Li3Ga (space group P6_3/mmc, no. 194) was studied in r2SCAN, where its theoretical density equals 2.28 g/cm³, its energy above the convex hull of competing phases equals 60 meV per atom, its cohesive energy per atom equals 2.08 eV atom⁻¹ and its total density of states (TDOS) at E_F equals 0.42 per eV per atom. Within r2SCAN, of the electrons alone, at long wavelengths, Pb2Os(CN)6 (space group P-3, no. 147) is found to have a Δn of 0.086 and a refractive index of 2.022. Cs2YInCl6 (space group Fm-3m) was studied in r2SCAN+rVV10, where its ΔH_f equals -2.24 eV atom⁻¹. BaSrNI (space group P2/m) was studied in an independent-particle absorption spectrum (r2SCAN+rVV10, shifted to HSE06's gap), where its independent-particle electronic dielectric constant equals 5.09, its static birefringence Δn (IPA) equals 0.043, its static refractive index in the independent-particle approximation equals 2.26, its polarization anisotropy of the absorption onset equals 0.22 eV and its calculated absorption onset offset E_onset − E_g equals 0.55 eV. Within anisotropic Eliashberg theory in PBEsol, beta-brass (CuZn) is found to have a T_c obtained by solving the anisotropic Eliashberg equations of 0.0 K. LiCoGe (space group P4/nmm, no. 129) was studied in r2SCAN, where its magnetic moment per atom equals 0.00 Bohr magnetons per atom. Within PBEsol, for the best-conducting or the mean polarisation, RbZr3C2O2 (space group R-3m) (wavelength: 633, thickness: 10) is found to have an energy of the lowest-lying plasmon mode for the most conducting or the mean polarization of 1.24 eV and a photon energy at which the interband ε_2 reaches 1 for the best-conducting or the mean polarization of 1.24 eV. TcOsAl2 (space group P4/nmm, no. 129) was studied in r2SCAN, where its magnetic moment per atom equals 0.00 Bohr magnetons per atom. antifluorite Li2S (space group Fm-3m, no. 225) was studied in HSE06, where its calculated minimum direct band gap equals 5.42 eV. Li2CoF5 (space group C2/m, no. 12) was studied in r2SCAN+U, where its volume per atom equals 11.0 A^3/atom. Rb2ScInO4 (space group R-3m) was studied in HSE06, where its calculated band gap E_g equals 4.19 eV. BeSn(PO4)2 (space group P-4, no. 81) was studied in r2SCAN+rVV10, where its min. optical phonon freq. (Γ point) equals 40 cm^-1 and its frequency of the highest optical mode at the Γ point (LO–TO splitting included) equals 1240 cm^-1.